Formula & Space group & Theory & Electron DOS mass [m_e] & Electron effective mass in the lightest direction [m_e] & Largest principal value of the conduction-band effective mass tensor [m_e] & Vertical energy gap from the conduction band edge to the next band up [eV] & Hole DOS mass [m_e] & Effective hole mass m$_h$* along the direction of smallest mass [m_e] \\
\hline
Cd2SbI & P41212 & r²SCAN+rVV10 & 0.13 & 0.11 & 0.15 & 1.11 & 1.41 & 0.31 \\